{"formula": "antipolar orthorhombic (Pbca) Hf0.25Zr0.75O2 with Gd on 12.5% of the cation sites and compensating vacancies on 3.12% of the O sites", "case": "stress-free, one quasi-random Zr21Hf7Gd4O62 cell", "xc": "HSE06 on r²SCAN+rVV10 geometries", "remark": "not checked against measurements; 4f levels left out", "theoretical electronic band gap (counting any defect levels) [eV]": 5.25}
{"formula": "centrosymmetric orthorhombic (Pbcn) HfO2 with Al dopants on 6.25% and Mo dopants on 3.12% of the metal sites", "case": "stress-free, Hf29Al2MoO64 SQS supercell, one configuration", "xc": "HSE06 on r²SCAN+rVV10 geometries", "remark": "not checked against measurements", "theoretical electronic band gap (counting any defect levels) [eV]": 3.46}
{"formula": "Mg-doped layered hexagonal ZnS (50% of cation sites, layers held flat)", "case": "stress-free, Zn24Mg24S48 SQS supercell, one configuration", "xc": "LDA", "remark": "the same calculation in HSE06 missed its lab check", "theoretical electronic band gap (counting any defect levels) [eV]": 1.63}
{"formula": "AbbA–CaaC–AbbA–BaaB-stacked 4L GaS", "case": "stacking sequence read from the bottom up, capital letters denote anions", "xc": "HSE06 on r²SCAN+rVV10 geometries", "remark": "not checked against measurements", "theoretical electronic band gap [eV]": 2.55}
{"formula": "Tm-substituted polar orthorhombic Hf0.5Zr0.5O2 with Tm on 12.5% of cation sites and 3.12% of the O sites vacant to compensate it", "case": "zero external stress, single Hf14Zr14Tm4O62 SQS cell, lowest-lying free (unconstrained) switching path found, 32-f.u. cell", "xc": "HSE06 on r²SCAN+rVV10 geometries", "remark": "4f levels left out", "theoretical electronic band gap (at the transition state) [eV]": 5.20}
{"formula": "rock salt AlN with As on 4.17% of the anion sites", "case": "stress-free, Al48N46As2 cell", "xc": "r²SCAN+rVV10", "remark": "the same calculation in HSE06 missed its lab check", "theoretical electronic band gap (counting any defect levels) [eV]": 2.82}
{"formula": "a 6-layer stack of MoS2 in AbA CaC BcB CaC AbA BcB stacking", "case": "sites lettered from the bottom, anions in capitals", "xc": "HSE06 on r²SCAN+rVV10 geometries", "remark": "not checked against measurements", "theoretical electronic band gap [eV]": 1.46}
{"formula": "layered hexagonal (held flat) ZnO with Hf on 4.17% of the cation sites and compensating vacancies on 4.17% of the cation sites", "case": "stress-free, one quasi-random Zn44Hf2O48 cell", "xc": "r²SCAN+rVV10", "remark": "the same calculation in HSE06 missed its lab check", "theoretical electronic band gap (counting any defect levels) [eV]": 1.30}
{"formula": "antiparallel bilayer of H-WTe2 on SnS2 in AbC AcA stacking", "case": "site order bottom to top, uppercase = anion, coherently strained layers", "xc": "optB86b-vdW", "remark": "not checked against measurements; rough, as the gap is nearly or fully closed", "theoretical electronic band gap [eV]": 0.09}
{"formula": "polar Pca2₁ phase of Hf0.5Zr0.5O2 with 3.12 cat.% Ba and 6.25 cat.% Ta", "case": "zero external stress, single Zr15Hf14Ta2BaO64 SQS cell, lowest-lying free (unconstrained) switching path found, 32-f.u. cell", "xc": "HSE06 on r²SCAN+rVV10 geometries", "remark": "the saddle is unconfirmed", "theoretical electronic band gap (at the transition state) [eV]": 5.30}
{"formula": "antipolar orthorhombic (Pbca) HfO2 with Gd on 6.25% of the cation sites and compensating vacancies on 1.56% of the O sites", "case": "clamped to the polar phase's (001) plane at -1% biaxial strain, in its own lowest orientation, one quasi-random Hf30Gd2O63 cell", "xc": "HSE06 on r²SCAN+rVV10 geometries", "remark": "not checked against measurements; 4f levels left out", "theoretical electronic band gap (counting any defect levels) [eV]": 5.60}
{"formula": "rock salt AlN with Mg on 6.25% of the cation sites and compensating vacancies on 2.08% of the N sites", "case": "stress-free, one quasi-random Al45Mg3N47 cell", "xc": "r²SCAN+rVV10", "remark": "the same calculation in HSE06 missed its lab check", "theoretical electronic band gap (counting any defect levels) [eV]": 1.37}
{"formula": "monoclinic (P21/c) HfO2 with Y on 6.25% of the cation sites and Ta on 6.25% of the cation sites", "case": "clamped to the polar phase's (001) plane at +2% biaxial strain, in its own lowest orientation, one quasi-random Hf28Y2Ta2O64 cell", "xc": "HSE06 on r²SCAN+rVV10 geometries", "remark": "not checked against measurements", "theoretical electronic band gap (counting any defect levels) [eV]": 5.20}
{"formula": "an SnS-type monolayer of SiGeSeTe (Si and Te above, Ge and Se below)", "case": "relaxed from a polar start", "xc": "LDA", "remark": "not checked against measurements; another form is lower than the polar one", "theoretical electronic band gap [eV]": 0.20}
{"formula": "cation-anion co-doped m-ZrO2 (P21/c), V on 6.25% of cation sites, N on 3.12% of anion sites", "case": "stress-free, Zr30V2O62N2 SQS supercell, one configuration", "xc": "HSE06", "remark": "not checked against measurements", "theoretical electronic band gap (counting any defect levels) [eV]": 4.05}
{"formula": "Y-substituted polar orthorhombic HfO2 with Y on 6.25% of cation sites and 1.56% of the O sites vacant to compensate it", "case": "film orientation (111), biaxial strain -2%, one Hf30Y2O63 SQS, switching path: uniform, via tetragonal", "xc": "HSE06 on r²SCAN+rVV10 geometries", "theoretical electronic band gap (at the transition state) [eV]": 5.41}
{"formula": "zinc-doped ZrO2, antipolar orthorhombic phase (Pbca), 3.12% of cation sites doped, 1.56% of oxygen sites vacant as compensation", "case": "Zr31ZnO63 SQS supercell, one configuration, matched to the polar phase's (001) plane at -2% biaxial strain, own lowest-energy orientation", "xc": "HSE06 on r²SCAN+rVV10 geometries", "remark": "not checked against measurements", "theoretical electronic band gap (counting any defect levels) [eV]": 5.13}
{"formula": "wurtzite AlN with 25% Ca and 25% Sn on the cation sublattice", "case": "stress-free, Al24Ca12Sn12N48 SQS supercell, one configuration", "xc": "HSE06", "remark": "this method missed its lab check", "theoretical electronic band gap (counting any defect levels) [eV]": 1.52}
{"formula": "aluminum and tantalum co-doped HfO2, monoclinic P21/c polymorph, 6.25% and 6.25% of cation sites respectively", "case": "Hf28Al2Ta2O64 SQS supercell, one configuration, matched to the polar phase's (001) plane at +2% biaxial strain, own lowest-energy orientation", "xc": "HSE06 on r²SCAN+rVV10 geometries", "remark": "not checked against measurements", "theoretical electronic band gap (counting any defect levels) [eV]": 5.26}
{"formula": "ZrO2 in space group Pca2₁ (No. 29)", "case": "coherent with the (011) plane of the polar phase at -2% biaxial strain, in its own most stable orientation", "xc": "HSE06 on r²SCAN+rVV10 geometries", "remark": "not checked against measurements", "theoretical electronic band gap [eV]": 5.58}
{"formula": "vacancy-compensated Zr-doped Al0.75Sc0.25N in the layered hexagonal phase, kept flat, with 6.25% Zr and 2.08% vacancies per cation site", "case": "epitaxially strained to the (0001) plane of the wurtzite phase at +1% biaxial strain, single Al32Sc12Zr3N48 SQS", "xc": "HSE06 on r²SCAN+rVV10 geometries", "remark": "this method missed its lab check", "theoretical electronic band gap (counting any defect levels) [eV]": 2.67}
{"formula": "gallium-doped ZrO2, antipolar orthorhombic phase (Pbca), 6.25% of cation sites doped, 1.56% of oxygen sites vacant as compensation", "case": "Zr30Ga2O63 SQS supercell, one configuration, matched to the polar phase's (111) plane at 0% biaxial strain, own lowest-energy orientation", "xc": "HSE06 on r²SCAN+rVV10 geometries", "remark": "not checked against measurements", "theoretical electronic band gap (counting any defect levels) [eV]": 5.22}
{"formula": "tetragonal (P42/nmc) HfO2 with Sr on 6.25% of the cation sites and Nb on 12.5% of the cation sites", "case": "stress-free, one quasi-random Hf26Nb4Sr2O64 cell", "xc": "LDA", "remark": "not checked against measurements; the tetragonal cell is distorted, and is tetragonal only on average", "theoretical electronic band gap (counting any defect levels) [eV]": 3.19}
{"formula": "a free-standing (001) film of 6 cation layers cut from tetragonal (P42/nmc) Hf0.5Zr0.5O2", "case": "indexed on a 3.6 × 3.6 × 5.2 Å cell, Hf and Zr in alternate planes, with 1 × (O replaced by 2 Cl) on each face per 26 Å² cell", "xc": "r²SCAN+rVV10", "remark": "not checked against measurements; it may have no barrier to the lower form; only metastable; the k-mesh can miss a band edge", "theoretical electronic band gap (counting any surface states) [eV]": 3.51}
{"formula": "wurtzite GaN with 33.3% Ca and 16.7% Nb on the cation sublattice", "case": "stress-free, Ga24Ca16Nb8N48 SQS supercell, one configuration", "xc": "HSE06 on r²SCAN+rVV10 geometries", "remark": "this method missed its lab check", "theoretical electronic band gap (counting any defect levels) [eV]": 2.05}
{"formula": "Sc-substituted polar orthorhombic Hf0.5Zr0.5O2 with Sc on 12.5% of cation sites and 3.12% of the O sites vacant to compensate it", "case": "biaxially strained (-2%) (001) film, single Hf14Zr14Sc4O62 SQS, coherent polarization reversal by exchange of the polar and nonpolar spacer layers", "xc": "HSE06 on r²SCAN+rVV10 geometries", "remark": "the polar phase is strongly distorted", "theoretical electronic band gap (at the transition state) [eV]": 5.30}
{"formula": "TiO2:W (anatase, 2 W in place of Ti plus 1 vacant Ti site per 16 f.u.)", "case": "most stable configuration found, fully relaxed cell, C2 symmetry", "xc": "HSE06 on r²SCAN+rVV10 geometries", "remark": "not checked against measurements", "theoretical electronic band gap [eV]": 3.43}
{"formula": "hexagonal wurtzite ZnO with 8.33% anion-site S doping", "case": "Zn48O44S4 supercell, cell shape and volume relaxed to zero stress", "xc": "r²SCAN+rVV10", "remark": "the same calculation in HSE06 missed its lab check", "theoretical electronic band gap (counting any defect levels) [eV]": 1.30}
{"formula": "layer-ordered Ce-doped m-ZrO2 (P21/c, 12.5% of cations, consecutive cation planes filled in turn normal to the polar phase's a direction)", "case": "Zr28Ce4O64 supercell, cell shape and volume relaxed to zero stress", "xc": "HSE06", "remark": "not checked against measurements", "theoretical electronic band gap (counting any defect levels) [eV]": 4.05}
{"formula": "sphalerite-type AlN with In and Y occupying 8.33% and 8.33% of the cation sublattice, respectively", "case": "stress-free, Al40In4Y4N48 SQS supercell, one configuration", "xc": "LDA", "remark": "the same calculation in HSE06 missed its lab check", "theoretical electronic band gap (counting any defect levels) [eV]": 2.99}
{"formula": "sphalerite-type Al0.75Sc0.25N with Mg and Si occupying 2.08% and 2.08% of the cation sublattice, respectively", "case": "stress-free, Al34Sc12SiMgN48 SQS supercell, one configuration", "xc": "PBEsol", "remark": "the same calculation in HSE06 missed its lab check", "theoretical electronic band gap (counting any defect levels) [eV]": 2.60}
{"formula": "sphalerite-type AlN with Sr and Ge occupying 12.5% and 12.5% of the cation sublattice, respectively", "case": "stress-free, Al36Sr6Ge6N48 SQS supercell, one configuration", "xc": "HSE06 on r²SCAN+rVV10 geometries", "remark": "this method missed its lab check", "theoretical electronic band gap (counting any defect levels) [eV]": 2.95}